First-principles data

At the LAK on r2SCAN geometries level, an O atom (neighbours Ga at 1.85 Å (which has 3 O), Ga at 1.87 Å (5 O), Zn at 1.90 Å (4 O); 2.91 Å from the defect) at interstitial H (charge -1; as H on metal; nearest metals Ga at 1.5 Å, In at 3.0 Å, Ga at 3.2 Å, Ga at 3.4 Å and Ga at 3.5 Å) in a-InGaZnO4 at a low density of 4.75 g/cm³ (remark: such values missed their lab check; a learned potential made the glass; usually not the lowest form at this charge) shows a C_Q (e²qQ/h) of ¹⁷O of 5.77 MHz and a quadrupolar asymmetry parameter ηQ of 0.22.